DFT results

When monolayer SnSe on a PtTe$_2$ electrode is calculated with r²SCAN+rVV10, the rigid work of separation is 0.383 J m⁻², the vertical separation d$_z$ at the interface is 3.23 Å, the work function Φ of the contact is 4.39 eV and the change in vacuum level upon adsorption of the 2D material is -0.124 eV.

When a film of cubic RbF(100) on orthorhombic BaTiO$_3$(100) is calculated with r²SCAN+rVV10 with HSE06 band edges, the valence-band edge of RbF above that of BaTiO$_3$ is -2.55 eV and the conduction-band edge of RbF above that of BaTiO$_3$ is 1.68 eV.

We ran r²SCAN+rVV10 with HSE06 band edges on TiAl(101) deposited on Zr-terminated CaZrO$_3$(010) and found that its electron Schottky barrier is 1.58 eV.

When cubic ZnTe(110) on orthorhombic PbZrO$_3$(100), lattice match 2 is calculated with r²SCAN+rVV10, the W$_{sep}$ is 0.582 J m⁻², the smallest cross-interface atomic separation is 1.99 Å and the interfacial dipole shift is 0.639 eV.